DFT results

compound; symmetry; system; functional; remark; result
Mn1 Se1; No. 194; -; BLYP; -; net magnetic moment 0.0 μB per atom
Ir1 Ni1 Si2 Ti2; No. 31; biaxial ε_∥ = -1.5%, (100) plane; r2SCAN; -; volume 14 Å³ per atom
Al3 As1 P1 Sb1; No. 156; -; LDA; without LO-TO splitting; highest zone-center phonon frequency 432 cm⁻¹
SnTiSe4; I-4; -; PBE; -; volume 32 Å³ per atom
Nb2 S8 Ti1 V1; No. 8; biaxial ε_∥ = +3%, (001) plane; PET-OMat-S (machine-learned potential); -; "energy relative to the unstrained cell 10.09 meV/atom; mean in-plane stress, positive in tension 2.611 GPa"
AgCuSn; I4mm; -; PET-OMAD-S (machine-learned potential); without LO-TO splitting; highest zone-center phonon frequency 176 cm⁻¹
F1 Na2 P1; No. 187; 5 GPa; PBEsol; -; volume 17 Å³ per atom
Ga1 O4 Tl1 Zn1; No. 160; biaxial ε_∥ = +1.5%, (10-10) plane; PBEsol; -; calculated band gap 0.3 eV